Simulation summary

r2SCAN+D3(BJ) run on TaPtS4 (P2/m, no. 10), at 0.5 GPa finished: volume per atom = 19.6 Å^3/atom